Calculated properties

GGA-PBEsol gives a 2-atom Nb cluster on bare TiN(100) (lowest form found, unreacted with the surface) (remark: the same calculation in r2SCAN+rVV10 missed its lab check; the program warned about an electronic state) an Eb = (E_slab + n E_atom − E_cluster/slab)/n of 5.46 eV. HSE06+D3(BJ)//r2SCAN+rVV10 gives a 6-atom Ni cluster on CH₃-terminated Si(111), with one CH₃ per top-layer Si atom (lowest total energy among the structures sampled, no cluster-surface reaction) (remark: the same calculation in r2SCAN+rVV10 missed its lab check; may include a change of the surface itself; an atom lies within the surface; a larger cell may hold a lower, longer shape; rests on an intact structure that is metastable against reacting with the surface; the flat form isn't level) an Eb = (E_slab + n E_atom − E_cluster/slab)/n of 2.95 eV and a reaction energy for dissociation into adsorbed fragments of 4 and 2 atoms of 0.65 eV. HSE06+D3(BJ)//r2SCAN+rVV10 predicts that Ta2 cluster on freestanding monolayer MoS₂ with one in 16 top S atoms missing (lowest total energy among the structures sampled, no cluster-surface reaction) (remark: the same calculation in r2SCAN+rVV10 missed its lab check; rests on an intact structure that is metastable against reacting with the surface; the flat form isn't level) has an Eb = (E_slab + n E_atom − E_cluster/slab)/n of 5.96 eV. GGA-PBEsol gives a 6-atom Pt cluster on Ta(110) (lowest form found, unreacted with the surface) (remark: the same calculation in r2SCAN+rVV10 missed its lab check; the program warned about an electronic state) an Eb = (E_slab + n E_atom − E_cluster/slab)/n of 7.70 eV. HSE06+D3(BJ)//r2SCAN+rVV10 predicts that 4-atom Cu cluster on clean Ge(100), p(2×2) asymmetric-dimer reconstruction (lowest total energy among the structures sampled, no cluster-surface reaction) (remark: the same calculation in r2SCAN+rVV10 missed its lab check) has an Eb = (E_slab + n E_atom − E_cluster/slab)/n of 2.93 eV and a reaction energy for dissociation into adsorbed fragments of 2 and 2 atoms of -0.21 eV. HSE06+D3(BJ)//r2SCAN+rVV10 gives an Mo cluster (n = 6) deposited on α-cristobalite SiO₂(101) with 4.9 Q³ (single) silanols per nm² (lowest total energy among the structures sampled, no cluster-surface reaction) (remark: the same calculation in r2SCAN+rVV10 missed its lab check; may include a change of the surface itself; rests on an intact structure that is metastable against reacting with the surface) an Eb = (E_slab + n E_atom − E_cluster/slab)/n of 2.78 eV and a reaction energy for dissociation into adsorbed fragments of 4 and 2 atoms of 3.80 eV. GGA-PBEsol predicts that Nb cluster with 3 atoms on Ru(0001) (lowest total energy among the structures sampled, no cluster-surface reaction) (remark: the same calculation in r2SCAN+rVV10 missed its lab check; the program warned about an electronic state) has an Eb = (E_slab + n E_atom − E_cluster/slab)/n of 7.58 eV. GGA-PBEsol gives Pt_2 on 2D hexagonal BN (monolayer) (lowest total energy among the structures sampled, no cluster-surface reaction) (remark: the same calculation in r2SCAN+rVV10 missed its lab check; the program warned about an electronic state) an Eb = (E_slab + n E_atom − E_cluster/slab)/n of 2.73 eV.